Task: estimate the r2SCAN+rVV10 with HSE06 band edges result for Fm-3m CaF2(110) on Pnma Ca3AsN(100).
Answer: VBM of CaF2 relative to Ca3AsN -6.42 eV and CBM of CaF2 relative to Ca3AsN 1.44 eV

Q: What does r2SCAN+rVV10 with HSE06 band edges give for Fm-3m LiCl(100) on Ia-3 Y2O3(110), fit 2?
A: The VBM of LiCl relative to Y2O3 is -0.275 eV and the CBM of LiCl relative to Y2O3 is 1.94 eV.

Q: What does r2SCAN+rVV10 with HSE06 band edges give for a film of BaB2O4(11-20) on tetragonal GeO2(110)?
A: The VBM of BaB2O4 relative to GeO2 is 0.819 eV and the CBM of BaB2O4 relative to GeO2 is 3.79 eV.

Q: What does r2SCAN+rVV10 with HSE06 band edges give for a film of SiO2(001) [P41212] on Ba2OTe(001)?
A: The VBM of SiO2 relative to Ba2OTe is -3.59 eV and the CBM of SiO2 relative to Ba2OTe is 1.55 eV.

Q: What does r2SCAN+rVV10 with HSE06 band edges give for a film of ZnSiAs2(110) on AlGaAs2(100) [zincblende (110)]?
A: The VBM of ZnSiAs2 relative to AlGaAs2 is 0.137 eV and the CBM of ZnSiAs2 relative to AlGaAs2 is 0.0811 eV.

Q: What does r2SCAN+rVV10 with HSE06 band edges give for F-43m CdSe(110) on F-43m InP(110)?
A: The VBM of CdSe relative to InP is -0.436 eV and the CBM of CdSe relative to InP is -0.428 eV.

Task: estimate the r2SCAN+rVV10 with HSE06 band edges result for a film of BaWO4(101) on hexagonal CdSe(10-10).
Answer: VBM of BaWO4 relative to CdSe -2.16 eV and CBM of BaWO4 relative to CdSe 2.60 eV

Task: estimate the r2SCAN+rVV10 with HSE06 band edges result for P63mc AlN(11-20) on R-3c NaNO3(10-11), fit 2.
Answer: VBM of AlN relative to NaNO3 1.74 eV and CBM of AlN relative to NaNO3 2.26 eV

Task: estimate the r2SCAN+rVV10 with HSE06 band edges result for a film of hexagonal CdSe(10-10) on As2Te3(001).
Answer: VBM of CdSe relative to As2Te3 -0.785 eV and CBM of CdSe relative to As2Te3 0.00692 eV

Q: What does r2SCAN+rVV10 with HSE06 band edges give for F-43m GaAs(110) on Cc Ga2Se3(010)?
A: The VBM of GaAs relative to Ga2Se3 is 1.10 eV and the CBM of GaAs relative to Ga2Se3 is 0.348 eV.

Task: estimate the r2SCAN+rVV10 with HSE06 band edges result for Fm-3m PbS(100) on Fm-3m CsF(100).
Answer: VBM of PbS relative to CsF 3.99 eV and CBM of PbS relative to CsF -2.91 eV

Task: estimate the r2SCAN+rVV10 with HSE06 band edges result for a film of CuAlS2(103) on BiGaO3(100).
Answer: VBM of CuAlS2 relative to BiGaO3 1.45 eV and CBM of CuAlS2 relative to BiGaO3 1.65 eV

Q: What does r2SCAN+rVV10 with HSE06 band edges give for a film of AgIn5Se8(001) on SiGe(110)?
A: The VBM of AgIn5Se8 relative to SiGe is -0.280 eV and the CBM of AgIn5Se8 relative to SiGe is -0.107 eV.

Task: estimate the r2SCAN+rVV10 with HSE06 band edges result for P63mc AlN(10-10) on C2/m MnPS3(001).
Answer: VBM of AlN relative to MnPS3 -0.0416 eV and CBM of AlN relative to MnPS3 2.62 eV

Q: What does r2SCAN+rVV10 with HSE06 band edges give for a film of NaCl(110) on YFeO3(001)?
A: The VBM of NaCl relative to YFeO3 is -1.52 eV and the CBM of NaCl relative to YFeO3 is 1.54 eV.

Q: What does r2SCAN+rVV10 with HSE06 band edges give for a film of Ag2SiS3(10-1) on HfSiO4(100)?
A: The VBM of Ag2SiS3 relative to HfSiO4 is 3.65 eV and the CBM of Ag2SiS3 relative to HfSiO4 is -1.13 eV.

Task: estimate the r2SCAN+rVV10 with HSE06 band edges result for a film of BaF2(110) on Ba2ZrO4(110), lattice match 3.
Answer: VBM of BaF2 relative to Ba2ZrO4 -3.19 eV and CBM of BaF2 relative to Ba2ZrO4 1.03 eV

Task: estimate the r2SCAN+rVV10 with HSE06 band edges result for a film of GeSe(100) on La2O2Te(101).
Answer: VBM of GeSe relative to La2O2Te -0.949 eV and CBM of GeSe relative to La2O2Te -2.23 eV

Q: What does r2SCAN+rVV10 with HSE06 band edges give for a film of B6As(10-11) on PbS(110)?
A: The VBM of B6As relative to PbS is -1.59 eV and the CBM of B6As relative to PbS is 1.36 eV.

Task: estimate the r2SCAN+rVV10 with HSE06 band edges result for Fm-3m Li2Se(111) on R-3m NiBr2(0001).
Answer: VBM of Li2Se relative to NiBr2 1.95 eV and CBM of Li2Se relative to NiBr2 2.35 eV

Q: What does r2SCAN+rVV10 with HSE06 band edges give for a film of Sb2Te3(0001) on hexagonal MoTe2(0001)?
A: The VBM of Sb2Te3 relative to MoTe2 is 0.506 eV and the CBM of Sb2Te3 relative to MoTe2 is -0.491 eV.

Task: estimate the r2SCAN+rVV10 with HSE06 band edges result for P63mc PbI2(0001) [4H polytype] on R-3m Ba3Nb2O8(0001).
Answer: VBM of PbI2 relative to Ba3Nb2O8 -0.804 eV and CBM of PbI2 relative to Ba3Nb2O8 -4.80 eV

Task: estimate the r2SCAN+rVV10 with HSE06 band edges result for a film of KF(100) on hexagonal GaN(11-20).
Answer: VBM of KF relative to GaN -4.92 eV and CBM of KF relative to GaN 0.284 eV

Task: estimate the r2SCAN+rVV10 with HSE06 band edges result for a film of LiCl(100) on Na2Te(111).
Answer: VBM of LiCl relative to Na2Te -3.18 eV and CBM of LiCl relative to Na2Te 2.00 eV